Simulation summary

- CsAuSe3 [C2/c], (001) surface, 7.1 Å film: GGA-PBEsol E_vac − E_VBM 4.8 eV
- (100) SrInP surface [Pnma, #62], thickness t = 3.7 Å: r2SCAN meta-GGA E_vac − E_VBM 3.7 eV
- BeHg3S4 [I-42m], (100) surface, 14.0 Å film: r2SCAN meta-GGA E_vac − E_VBM 6.5 eV
- HgZn2Te3 [P3m1], (11-20) surface, 4.4 Å film: HSE06@PBE E_vac − E_VBM 5.8 eV
- (100) In₄AlAs₂Sb₃ surface [Imm2, #44], thickness t = 8.9 Å: HSE06 hybrid DFT E_vac − E_VBM 5.0 eV
- CaCO₃ (calcium carbonate) [P-1, #2], (001) facet, thickness t = 18.7 Å: HISS E_vac − E_VBM 7.9 eV
- (11-20) CdZn₂S₂Se surface [R3m, #160], thickness t = 5.9 Å: r2SCAN meta-GGA E_vac − E_VBM 6.2 eV
- (100) BeZnS₂ surface [Pna2₁, #33], thickness t = 9.3 Å: DFT-LDA E_vac − E_VBM 6.4 eV
- SrAuP [Immm], (100) surface, 8.6 Å film: GGA-PBEsol E_vac − E_VBM 3.6 eV
- RbNiBr3 [P63/mmc], (11-20) surface, 10.9 Å film: r2SCAN meta-GGA (remark: not the ground state) E_vac − E_VBM 5.9 eV
- W₂Mo₃S₉Se, two-dimensional crystal: GGA-PBEsol (remark: doubtful) E_vac − E_VBM 5.7 eV
- SiS (silicon monosulfide) [Cmc2₁, #36], two-dimensional crystal, N = 4 layers: HISS (remark: doubtful: this k-mesh is coarse for a metal) E_vac − E_VBM 5.7 eV
- (100) Ag₂CdSiS₄ surface [I-42m, #121], thickness t = 11.0 Å: HSE06 hybrid DFT E_vac − E_VBM 6.7 eV
- pyrite-type PbO2 [Pa-3], (110) surface, 5.7 Å film: HSE06 hybrid DFT E_vac − E_VBM 7.4 eV
- KCaAs [P4/nmm], (100) surface, 7.6 Å film: HSE06 hybrid DFT E_vac − E_VBM 3.8 eV
- MgPbSSe [P-6m2], (11-20) surface, 4.0 Å film: HISS E_vac − E_VBM 6.1 eV
- SrSiO₃ (strontium metasilicate) [Pna2₁, #33], (010) facet, thickness t = 5.6 Å: r2SCAN meta-GGA E_vac − E_VBM 5.4 eV
- (110) NaCNS surface [Pnma, #62], thickness t = 9.6 Å: GGA-PBEsol E_vac − E_VBM 5.2 eV
- AgF₂ (silver(II) fluoride) [I4/mcm, #140], (100) facet, thickness t = 8.3 Å: HISS+SOC E_vac − E_VBM 8.6 eV
- AgGaTe₂ (silver gallium telluride) [P2₁/c, #14], (010) facet, thickness t = 8.2 Å: r2SCAN meta-GGA E_vac − E_VBM 5.4 eV
- Cs2PdBi2 [Cmcm], (010) surface, 7.6 Å film: HSE12 E_vac − E_VBM 2.7 eV
- Si2CGe [Fmm2], (100) surface, 5.2 Å film: TM E_vac − E_VBM 4.9 eV
- BaCrO4 [I41/amd], (110) surface, 5.6 Å film: HSE06 hybrid DFT E_vac − E_VBM 7.8 eV
- Rb₂TeO₂F₄, film, in (110) orientation,, t_film ≈ 10 Å, surface ∥ parent {10-10}_hex: HSE06 hybrid DFT E_vac − E_VBM 7.1 eV